First-principles data

r2SCAN gives AlGeF<sub>5</sub> in Immm, #71 a volume of 13.3 Å³/atom.
r²SCAN+rVV10 predicts that CdAl2Br6Cl2 in P-3 has an electron density of states mass of 0.51 m_e, an effective density of conduction states at 300 K of 9.2e+18 per cm³, a distance to the next conduction band of 2.00 eV, a hole mass of 6.1 m_e, a hole density of states mass of 14 m_e and an effective density of valence states at 300 K of 1.4e+21 per cm³.
r2SCAN gives Dy<sub>2</sub>Al<sub>3</sub>Ge<sub>4</sub> in Cmce, #64 a permittivity at 633 nm (ε1) of 1.1 and a permittivity at 633 nm (ε2) of 35.
r2SCAN predicts that LaAuSi in I-4m2, #119 has a nearest neighbours (Si–Si) of 2.40 Å, a nearest neighbours (Au–Si) of 2.48 Å and a nearest neighbours (La–Au) of 3.25 Å.
r2SCAN predicts that Mn<sub>2</sub>Co<sub>2</sub>NiRhGa<sub>2</sub> in P-4m2, #115 has a log moment slope with log volume of 0.59 and a hydrostatic bulk modulus of 178 GPa.
r2SCAN gives SrMg<sub>2</sub>Ag<sub>2</sub>Sn<sub>2</sub> in R-3m, #166 a field gradient Vzz (Sr) of 0.18 ×10²¹ V/m², a field gradient's asymmetry (Sr) of 0.00, a quadrupole coupling size (Sr) of 1.36 MHz, a highest NQR line (Sr) of 0.227 MHz, a field gradient Vzz (Mg) of 0.36 ×10²¹ V/m² and a field gradient's asymmetry (Mg) of 0.00.
r2SCAN predicts that La<sub>3</sub>Cu<sub>4</sub>Sn<sub>4</sub> in Immm, #71 has a nearest neighbours (Cu–Cu) of 2.52 Å, a nearest neighbours (Cu–Sn) of 2.67 Å and a nearest neighbours (La–Sn) of 3.16 Å.
r²SCAN+rVV10 predicts that C<sub>26</sub>H<sub>26</sub>F<sub>2</sub>O<sub>2</sub>Ti in C2, #5 has an electrons per atom (filled shells, O 2p) of 4.2, a band centre from the valence band top (filled shells, O 2p) of -4.57 eV, an electrons per atom (filled shells, F 2p) of 5.5 and a band centre from the valence band top (filled shells, F 2p) of -4.20 eV.
r2SCAN gives Ti<sub>4</sub>Pt<sub>5</sub>Al in P4/mmm, #123 a width of hyperbolic range of 0.00 eV and a mean interband ε2 from 800 to 2500 nm of 41.
HSE06 predicts that BaZnWF<sub>7</sub> in P2<sub>1</sub>/c, #14 has a computed band gap of 3.24 eV.
r2SCAN predicts that La3Pd2Au3 in Cmcm has a mean Bader charge (La) of 1.56 e, a mean Bader charge (Pd) of -0.79 e and a mean Bader charge (Au) of -1.03 e.
r2SCAN predicts that Sc<sub>6</sub>Co<sub>2</sub>Au in Immm, #71 has a computed band gap of 0.00 eV.